Simulation summary

- AlN(0001) with a mixed 3:1 OH:H₂O termination covering all outermost Al atoms, etch step *Al + *OH + HBr(g) → *Al-Br + H2O(g) (HBr turning OH into H2O), 1.00 nm² cell: RPBE//r2SCAN+rVV10 (remark: not checked against measurements; a higher saddle may lie on the way; other bonds change too; the polar slab has an unscreened field; the saddle covers only a later part of the step; the saddle may be that of another motion; the surface is metastable, as it has a lower form) activation barrier (from the start of the path) 0.57 eV, transition-state energy (relative to the separated reactants) 0.30 eV
- amorphous InGaZnO₄ quenched at 270 K/ps, H on metal at an O vacancy holding one H (charge -1; with two electrons trapped on metals): HSE06 on r2SCAN geometries (remark: such values missed their lab check, which had only other elements; a learned potential made the glass; most sites may ionize in a larger cell; some sites aren't minima in HSE06; some sites include a lasting rearrangement of the glass; most sites are probably less stable than at charge +1) size of the quadrupole coupling C_Q of ²H (mean over the 3 sites where it's bonded to 2 Zn) 0.070 MHz
- N₂H₄(ad) → 2 NH₂(ad) on Ru(0001) (PF₃ precoverage: 2.9 nm⁻²), 1.02 nm² cell: harmonic transition-state theory on RPBE//rev-vdW-DF2 (remark: any barrier to entering the layer is left out) log10 of the reaction probability per collision from the gas (300 °C, if the layer doesn't block it) -0.1
- the reaction SiH3CH3* → SiH2CH3* + H* on Si-terminated tetragonal WSi2(112) precovered with 6.4 Br per nm², 1.24 nm² cell: RPBE//rev-vdW-DF2 (remark: the surface itself rearranges; the layer has a lower arrangement that the search missed; the reactant is unbound in this method, so this means little) activation barrier from the adsorbed reactant 1.66 eV
- amorphous indium gallium zinc oxide (In:Ga:Zn = 1:2:1 in atomic ratio) with interstitial oxygen, at a site where it rests at charge 0 as a peroxide ion, with O bonded to In at 2.11 Å, Zn at 2.11 Å, and O bonded to Ga at 1.85 Å, In at 2.32 Å: DFT (r2SCAN) (remark: a learned potential made the glass; not checked against measurements, and a related check on crystals missed; a single hole may be bound too weakly; one site in one model) effective correlation energy U 0.04 eV
- monoclinic HfO2 (P21/c), Ca on Hf's site next to W on Hf's site, charge +1, spin 1/2, about C1 symmetry, nucleus: Ca with 7 O at 2.22 to 2.43 Å, part of the defect, 2.27 Å from the atom with the most spin: DD-PBE0 on HSE06 geometries (remark: this charge is never the stable one) quadrupole coupling eQVzz/h of ⁴³Ca -1.72 MHz, net spin on the atom (in its Voronoi cell) 0.000 electrons
- 4-atom Nb nucleus on a substrate-free MoS₂ monolayer with one S vacancy for every 16 top S sites, unreacted with the surface: DFT (PBEsol) (remark: the same calculation in r2SCAN+rVV10 missed its lab check; rests on an intact structure that is metastable against reacting with the surface; the flat form isn't level) energy of the heaped or upright form less the flat-lying form 0.76 eV
- F diffusion along the Σ11 (332)[1-10] symmetric tilt grain boundary in bcc Mo: DFT (PBEsol) (remark: the same calculation in r2SCAN missed its lab check) activation energy including any defect formation (along [1-10]) 2.10 eV, activation energy including any defect formation (along [11-3]) 0.99 eV, activation energy in the easiest direction minus the bulk's 0.34 eV, activation energy in the easiest direction minus the bulk's, plus the segregation energy -1.95 eV
- α-quartz silica (#154), complex formed by a S atom occupying an O lattice site and a C atom occupying a Si lattice site, charge -1, spin 1/2, about C1 symmetry, nucleus: S with 1 Si at 1.97 Å, part of the defect, 3.05 Å from the atom with the most spin: DD-PBE0 on HSE06 geometries (remark: a lower, rearranged state exists) quadrupole coupling eQVzz/h of ³³S -17.4 MHz, net spin on the atom (in its Voronoi cell) 0.003 electrons
- gas-phase oxidative addition Ru(CH3)Cp(CO) + CH3CH2I → Ru(C2H5)(CH3)CpI(CO): ωB97X-D3(BJ) C-I distance (broken bond, in the product) 3.10 Å, C-I Mayer bond order (broken bond, in the product) 0.03, Ru-C distance (new bond in the product) 2.19 Å, Ru-C Mayer bond order (new bond in the product) 0.83, Ru-I distance (new bond in the product) 2.67 Å, Ru-I Mayer bond order (new bond in the product) 0.89
- amorphous mixed oxide of indium, gallium and zinc in the atomic proportions 5:1:3, In atom (neighbours O at 2.12, 2.18, 2.19, 2.22, 2.29 and 2.54 Å; nearest metal Zn at 3.01 Å; 6.35 Å from the defect) at an O vacancy holding one H (charge 0; as H on metal; the missing O was bonded to 1 Ga and 2 Zn; nearest metals Zn at 1.6 Å, Zn at 2.0 Å, Ga at 2.3 Å, In at 3.1 Å and Ga at 3.4 Å): DFT (r2SCAN) (remark: not checked against measurements; a learned potential made the glass; it may ionize in a larger cell; this method's Ga and In couplings were 30 to 70% too small in two measured radicals; the isotropic part lacks core polarization; this form is never the stable one in HSE06) isotropic ¹¹⁵In hyperfine coupling 102 MHz, principal ¹¹⁵In hyperfine value (smallest in size) 100 MHz, principal ¹¹⁵In hyperfine value (middle in size) 100 MHz, principal ¹¹⁵In hyperfine value (largest in size) 106 MHz
- diamond-cubic germanium, complex formed by an interstitial F atom and S at a substitutional site, at the measured lattice, charge +1, C3v symmetry, local vibrational mode: the only one, mainly a stretch of Ge-F: DFT (r2SCAN) (remark: the cell may be too small) share of the mode's kinetic energy (on the defect's F) 0.87, share of the mode's kinetic energy (on a Ge 1.89 Å from the defect's F) 0.12, angle of the motion from a ⟨111⟩ direction (for the defect's F) 0 degrees
- product complex of the gas-phase protolysis Mo((CH3)3CN)2(N(CH3)2)2 + N2H4 → Mo((CH3)3CN)2(N(CH3)2)(NH2NH) + HN(CH3)2, singlet: ωB97X-D3(BJ) entropy at 298 K and 1 bar relative to the separated reactants -206.6 J/(mol K), total Hirshfeld charge on the first reactant's atoms 0.08 e
- HBr-mediated Al–N bond scission in the AlN model cluster Al(OH)₂(H₂O)-NHAl(OH)₂(H₂O) in water, 3 further explicit waters, etchant at 1 mol/L, its parts already together, a path on which the metal first binds the new group: r2SCAN-D4/SMD//B3LYP-D4 (remark: this method missed its lab check; includes the metal's uptake of water; the metal may hold too few waters; forms with a further bridge, which can be much lower, were left out) Gibbs energy of the reactant complex relative to the separated reactants (25 °C) -44.0 kJ/mol, Gibbs energy of the first transition state relative to the separated reactants (Al-Br forms, 25 °C) -8.4 kJ/mol, Gibbs energy of the intermediate relative to the separated reactants (with the bond whole and a new group other than water on the metal, 25 °C) -15.7 kJ/mol, Gibbs energy of the second transition state relative to the separated reactants (Al-N breaks, 25 °C) 31.6 kJ/mol, Gibbs energy of the product complex relative to the separated reactants (25 °C) -56.5 kJ/mol
- amorphous gallium zinc oxide with an atomic Ga:Zn ratio of 1:1, O atom (of a hydroxyl; neighbours Ga at 1.85 Å (which has 4 O), Zn at 1.97 Å (4 O); H at 0.984 Å; 0.98 Å from the defect) at interstitial H (charge +1; as a hydroxyl; nearest metals Ga at 2.4 Å, Zn at 2.5 Å, Ga at 2.6 Å, Zn at 3.1 Å and Zn at 3.1 Å), 1 eV broadening, energy scale calibrated to ZnO's measured peak: r2SCAN with a full core hole (remark: such values missed their lab check; a learned potential made the glass; includes a lasting rearrangement of the glass) onset of the O K-edge absorption (where the cross-section reaches 0.25 Mb) 533.83 eV, centroid of the O K-edge absorption (over 528 to 548 eV) 539.70 eV, peak energy of the O K-edge absorption (the only peak) 538.8 eV
- pristine Rh(111), band of the antisymmetric Rh-O stretch of O bonded to C and three Rh (mixed with the skeletal bend at Rh bonded to O and 9 Rh; the higher in wavenumber of 2 such; one mode per cell) at the reacting site before the step OMe* + H* → MeOH (earlier: MeOH dissociates at a bond to H), 1.0 nm² cell: rev-vdW-DF2 (remark: such values missed their lab check in r2SCAN+rVV10) harmonic wavenumber 344 cm-1